First-principles data

When TiCo2Ga3 (Cmcm) is calculated with HSE06, the E_f is -0.13 eV atom⁻¹.
We ran HSE06 on Ta2MnFe (P4/mmm, #123) (remark: doubtful: it includes the strain energy of another functional's geometry) and found that its E_f is 0.25 eV atom⁻¹.
When Sr4Te3 (R-3m) is calculated with LDA (remark: doubtful: it includes the strain energy of another functional's geometry), the E_f is -1.44 eV atom⁻¹.
When YRu4As12 (Im-3) is calculated with r²SCAN, the E_f is -0.50 eV atom⁻¹.